Computed values

BLYP predicts that chalcopyrite ZnGeP2 (I-42d) has an E_form of -0.23 eV atom⁻¹. When ZnGeP2 (I-42d) is measured, the formation enthalpy is -96.7 kJ/mol, or -0.251 eV/atom.
CHGNet 0.3.0 (machine-learned potential) gives the trigonal Ge6SiC(11-20) surface (#156) (5.8 Å film) a surface energy per unit area of 0.29 J m⁻².
DFT (r2SCAN) predicts that a hafnium substitutional on niobium (Hf_Nb) (site 2 of 2) in orthorhombic TaNb2CN2 (#44) (under +1.5% of biaxial strain in the (001) plane (on the ordered crystal's own axes), 25% Hf) has a DOS near EF (about ±0.4 eV) of 0.336 states/eV per atom.
SevenNet-0 (machine-learned potential) gives tetragonal Nb8Ni2SnSi (#89) a G_VRH of 35.55 GPa, a polycrystalline Young's modulus (Hill) of 100.5 GPa, a highest zone-center phonon frequency of the computed cell of 341.5 cm⁻¹, an alloy formation enthalpy from the P4/mcc parent compounds Nb4NiSi and Nb4NiSn of 16.78 meV per atom, a Poisson's ratio (Voigt–Reuss–Hill average) of 0.414 and a longitudinal wave velocity of the polycrystalline aggregate of 5.441 km/s.
DFT-PBE predicts that HfTa2MoW2C6 (Pm) (remark: doubtful: the cell and its end members may not have kept one structure) has an alloy formation enthalpy from the Pm parent compounds HfTa2Mo3C6 and HfTa2W3C6 of 0.695 meV per atom.
DFT-PBEsol gives an antimony substitutional on titanium (Sb_Ti) in monoclinic SnTi2O6 (#5) (1 in 8) (remark: doubtful) an energy of substitution of 6.45 eV.
DFT-PBEsol predicts that orthorhombic Zr2SnPbH6 (#38) (remark: doubtful: it includes the strain energy of another functional's geometry) has an alloy formation enthalpy from the Cmcm parent compounds ZrSnH3 and ZrPbH3 of 3.580 meV per atom.
DFT (r2SCAN) gives tetragonal Th2SiGeO8 (#119) a static relative permittivity of 13.3.